DFT results

- Ti<sub>2</sub>CO in P4/mmm: WC average volume per atom 9.7 Å³/atom
- Y<sub>4</sub>Sb<sub>3</sub>S in Cmmm, neutral native Y interstitial (Y<sub>i</sub>), periodic cell with 32 atoms: r2SCAN+SOC electronic density of states near the Fermi level (within about 0.4 eV) 0.354 states/eV per atom
- Cd3Hg2STe4 in P1: HSE formation enthalpy -0.48 eV per atom
- Mo5WFe2S8 in P1: HSE (remark: doubtful: the cells may be in different spin or electronic states, so their differences needn't come from the stated change) maximum site-projected spin moment 3.575 μB
- MgIn2HfO6 in R3, neutral O vacancy (site 1 of 2), 40-atom cell, from the pure elements: optB86b-vdW (remark: doubtful: it includes the strain energy of another functional's geometry) defect formation enthalpy ΔH<sub>f</sub> 4.56 eV
- TiCo<sub>2</sub>Al<sub>3</sub> in P4/mmm, (110) facet, 4.0 Å thick: PBEsol+SOC (remark: doubtful: it includes the strain energy of another functional's geometry) E<sub>surf</sub> 2.24 J/m2
- YRh<sub>2</sub>PdGa<sub>4</sub> in R-3m, (11-20) facet, 6.3 Å thick: r²SCAN E<sub>surf</sub> 1.36 J/m2
- LaAgZn2 in Fm-3m: HSE electronic density of states near the Fermi level (within about 0.4 eV) 0.377 states/eV per atom
- Ru<sub>2</sub>CuZn<sub>9</sub> in P4/mmm, neutral Ru monovacancy (VRu), vs. pure elements, 48 atoms/cell: MACE-MPA-0 (machine-learned potential) defect formation enthalpy ΔH<sub>f</sub> 0.58 eV
- CrFe<sub>3</sub>Sb<sub>4</sub> in P-3m1, (10-10) facet, 6.8 Å thick: HSEsol (remark: doubtful: it includes the strain energy of another functional's geometry) E<sub>surf</sub> 0.74 J/m2
- Sr6Zn5Al in P2/m: optB88-vdW electronic density of states near the Fermi level (within about 0.4 eV) 0.690 states/eV per atom
- Pt<sub>6</sub>PdAl in P4/mmm, neutral Pt antisite on the Al site (PtAl), periodic cell with 32 atoms: WC electronic density of states near the Fermi level (within about 0.4 eV) 1.050 states/eV per atom